Within PBEsol+DMFT, a thin film exposing the (0001) face of TaNb$_2$Co$_9$ (~12 Å thick, indexed on the ordered crystal's axes) is found to have a max. long-lived d moment (PM state) of 0.482 Bohr magnetons, a maximum instantaneous local moment of a d shell of 1.764 Bohr magnetons and a mass enhancement m*/m of 1.655. Within PBEsol+DMFT, a neutral Rh-on-Se antisite in NaRhSe2 (R-3m) (28-atom cell) is found to have a max. long-lived d moment (PM state) of 0.838 Bohr magnetons and a maximum instantaneous local moment of a d shell of 1.346 Bohr magnetons. Cr2Hf2WC5 (R-3m) was studied in PBEsol+DMFT, where its max. long-lived d moment (PM state) equals 1.440 Bohr magnetons and its maximum instantaneous local moment of a d shell equals 2.327 Bohr magnetons. A neutral Ni vacancy in Mg2Ni3As (R-3m) (24-atom cell) was studied in PBEsol+DMFT, where its max. long-lived d moment (PM state) equals 0.058 Bohr magnetons and its maximum instantaneous local moment of a d shell equals 0.937 Bohr magnetons. Within PBEsol+DMFT, Cr$_{16}$CoNi (#12) is found to have a max. long-lived d moment (PM state) of 0.792 Bohr magnetons, a maximum instantaneous local moment of a d shell of 1.997 Bohr magnetons and a mass enhancement m*/m of 1.531. Within PBEsol+DMFT, TiMn$_4$Sn (#216) is found to have a max. long-lived d moment (PM state) of 0.867 Bohr magnetons and a maximum instantaneous local moment of a d shell of 2.171 Bohr magnetons. Within PBEsol+DMFT, CaMgRuH$_6$ (#216) is found to have a max. long-lived d moment (PM state) of 0.039 Bohr magnetons and a maximum instantaneous local moment of a d shell of 1.202 Bohr magnetons. Within PBEsol+DMFT, rock-salt titanium nitride (#225) is found to have a max. long-lived d moment (PM state) of 0.110 Bohr magnetons and a maximum instantaneous local moment of a d shell of 1.426 Bohr magnetons. Within PBEsol+DMFT, a Mg$_{\mathrm{Mn}}$ center in MnCoPd$_3$Ni$_3$ (#99) (1 out of 4) is found to have a max. long-lived d moment (PM state) of 3.748 Bohr magnetons and a maximum instantaneous local moment of a d shell of 3.876 Bohr magnetons. Within PBEsol+DMFT, a neutral v$_{\mathrm{Mn}}$ center (site 2 of 2) in Rb$_2$Mn$_3$S$_4$ (#72) (36-atom host supercell) (remark: not the ground state) is found to have a max. long-lived d moment (PM state) of 4.676 Bohr magnetons and a maximum instantaneous local moment of a d shell of 4.714 Bohr magnetons. VNbO$_4$ (#60) was studied in PBEsol+DMFT, where its max. long-lived d moment (PM state) equals 1.851 Bohr magnetons and its maximum instantaneous local moment of a d shell equals 2.127 Bohr magnetons. Within PBEsol+DMFT, a freestanding sheet of nickel phosphorus triselenide (NiPSe$_3$) (#12) (2-layer slab) (remark: not the ground state) is found to have a max. long-lived d moment (PM state) of 1.779 Bohr magnetons and a maximum instantaneous local moment of a d shell of 1.853 Bohr magnetons.